HSE03 predicts that CaLaCuTe3(010) (P2_1/m, no. 11) (8.6 Å thick layer) has an electron affinity (EA) of 3.2 eV.

HLE17 predicts that Ag3PSe4(100) (Pmn2_1, no. 31) (7.8 Å thick layer) has an electron affinity (EA) of 4.9 eV.

HSE06+D3 gives a 2D form of InBiS (C2/m, no. 12) (3-layer) an electron affinity (EA) of 3.6 eV.

rVV10 predicts that Sb2OS2(100) (Cmc2_1, no. 36) (5.8 Å thick layer) (remark: doubtful: the cells may differ in a second way, such as a distortion that only some of them made, so their differences needn't come from the stated change) has an electron affinity (EA) of 4.5 eV.

HSE12s predicts that NaBeP(11-20) (P-6m2, no. 187) (14.6 Å thick layer) has an electron affinity (EA) of 3.2 eV.

SOGGA predicts that ZnInGeAs3(010) (Cm, no. 8) (4.1 Å thick layer) has an electron affinity (EA) of 3.8 eV.

r2SCAN meta-GGA gives AgTl2CrCl6(010) (C2/m, no. 12) (13.8 Å thick layer) an electron affinity (EA) of 5.1 eV.

HSE06 hybrid DFT gives ordered Sc0.5Al0.5N(11-20) (P3m1, no. 156) (6.6 Å thick layer) an electron affinity (EA) of 1.8 eV.

DFT-LDA predicts that the (110) surface of Zn2CdS3 (Cmc21) (5.8 Å film) has an electron affinity (EA) of 3.9 eV.

DFT (PBEsol) predicts that the (010) surface of SrCa2Te3 (Immm) (16.1 Å film) has an electron affinity (EA) of 3.0 eV.

DFT (PBEsol) gives RbAuSeS2(100) (C2/c, no. 15) (9.1 Å thick layer) (remark: doubtful: the cells may differ in a second way, such as a distortion that only some of them made, so their differences needn't come from the stated change) an electron affinity (EA) of 3.4 eV.

DFT (PBEsol) gives CsTiSeS2(100) (P-1, no. 2) (21.5 Å thick layer) an electron affinity (EA) of 4.2 eV.

DFT (PBEsol) predicts that the (100) surface of CaYAgS3 (P21/m) (21.9 Å film) has an electron affinity (EA) of 4.8 eV.

r2SCAN meta-GGA predicts that BaAgSbSe3(010) (P2_1/m, no. 11) (10.6 Å thick layer) has an electron affinity (EA) of 3.4 eV.

r2SCAN meta-GGA gives K2Ag2GeSe4(001) (Fddd, no. 70) (10.7 Å thick layer) an electron affinity (EA) of 3.1 eV.

DFT (PBEsol) gives a neutral Cl vacancy in a sheet of LaH2Cl (72-atom cell) (remark: doubtful) an electron affinity (EA) of 3.8 eV.

r2SCAN meta-GGA predicts that Tl3ClBr2(010) (Immm, no. 71) (13.0 Å thick layer) has an electron affinity (EA) of 2.5 eV.

PBEsol+D3(BJ) gives a 2D form of BiSb5SeTe8 (Cm, no. 8) (1L) (remark: doubtful) an electron affinity (EA) of 4.4 eV.

r2SCAN+D3(BJ)-ATM gives a 2D form of PdSe6I2 (P-1, no. 2) (1L) an electron affinity (EA) of 4.5 eV.

optB86b-vdW gives a sheet of HBiSe2O6 (remark: doubtful) an electron affinity (EA) of 2.4 eV.

HISS gives the (10-10) surface of Cs2SnCl6 (P-3m1) (18.7 Å film) an electron affinity (EA) of 3.0 eV.

r2SCAN+D3(BJ) predicts that a 2D form of ordered ReS0.5SeTe0.5 (P-1, no. 2) (2-layer) has an electron affinity (EA) of 4.0 eV.

r2SCAN meta-GGA predicts that CsIO3(110) (Pmn2_1, no. 31) (15.0 Å thick layer) has an electron affinity (EA) of 2.3 eV.

r2SCAN+D4 gives ordered In0.5GaAl0.5O3(11-20) (R-3, no. 148) (5.2 Å thick layer) an electron affinity (EA) of 4.7 eV.